formula & method & E$_f$ [eV/atom] \\
\hline
stannite-type Cu$_2$ZnGeSe$_4$ & LAK & -0.47 \\